DFT results

copper tantalum telluride (Cu3TaTe4) (space group P-43m), Te self-interstitial / r²SCAN+rVV10 with HSE06 band edges (remark: further charges may be stable) / number of singly occupied orbitals in the +1 charge state 1 / number of singly occupied orbitals in the 0 charge state 0.00
Mg3TeO6 (space group R-3), C on O's site, site 18f at 0.03 0.2 0.4 / r²SCAN with HSE06 band edges (remark: further charges may be stable) / number of singly occupied orbitals in the +4 charge state 0.00 / number of singly occupied orbitals in the +3 charge state 1 / number of singly occupied orbitals in the +2 charge state 0.00 / number of singly occupied orbitals in the +1 charge state 1 / number of singly occupied orbitals in the 0 charge state 2 / number of singly occupied orbitals in the -1 charge state 1
ZnGaON (space group Pca2_1), substitutional Li on the Zn site / r²SCAN with HSE06 band edges (remark: further charges may be stable) / number of singly occupied orbitals in the 0 charge state 1 / number of singly occupied orbitals in the -1 charge state 0.00
delafossite YCuO2 (space group R-3m), C on O's site / r²SCAN with HSE06 band edges / number of singly occupied orbitals in the +4 charge state 0.00 / number of singly occupied orbitals in the +3 charge state 1 / number of singly occupied orbitals in the +2 charge state 0.00 / number of singly occupied orbitals in the 0 charge state 2 / number of singly occupied orbitals in the -1 charge state 1 / number of singly occupied orbitals in the -2 charge state 0.00
Be2SeS (space group I-42d), S vacancy / r²SCAN with HSE06 band edges (remark: further charges may be stable) / number of singly occupied orbitals in the +2 charge state 0.00 / number of singly occupied orbitals in the +1 charge state 1 / number of singly occupied orbitals in the 0 charge state 0.00
WMoS4 (space group P-6m2), Mo vacancy / r²SCAN+rVV10 with HSE06 band edges / number of singly occupied orbitals in the 0 charge state 0.00 / number of singly occupied orbitals in the -1 charge state 1 / number of singly occupied orbitals in the -2 charge state 2
Ti2Pd2AlSb (space group I-42d), Ti vacancy / r²SCAN with HSE06 band edges (remark: further charges may be stable) / number of singly occupied orbitals in the -3 charge state 1 / number of singly occupied orbitals in the -4 charge state 0.00
KNa2P3O9 (space group P-1), K self-interstitial / r²SCAN with HSE06 band edges / number of singly occupied orbitals in the +1 charge state 0.00 / number of singly occupied orbitals in the 0 charge state 1
calcium pyrovanadate (Ca2V2O7) (space group C2/m), substitutional Mo on the vanadium site / r²SCAN with HSE06 band edges / number of singly occupied orbitals in the +1 charge state 0.00 / number of singly occupied orbitals in the 0 charge state 1 / number of singly occupied orbitals in the -1 charge state 2
Ca3Ti2O7 (space group Cmc21), interstitial O / r²SCAN with HSE06 band edges / number of singly occupied orbitals in the +2 charge state 0.00 / number of singly occupied orbitals in the +1 charge state 1 / number of singly occupied orbitals in the 0 charge state 0.00 / number of singly occupied orbitals in the -2 charge state 0.00
SiSeS (space group Cmmm), substitutional F on the Se site / r²SCAN+rVV10 with HSE06 band edges / number of singly occupied orbitals in the +1 charge state 0.00 / number of singly occupied orbitals in the 0 charge state 1 / number of singly occupied orbitals in the -1 charge state 0.00
orthorhombic tantalum(V) nitride, substitutional W on the Ta site, site 8f at 0 0.13 0.56 / r²SCAN with HSE06 band edges / number of singly occupied orbitals in the +1 charge state 0.00 / number of singly occupied orbitals in the 0 charge state 1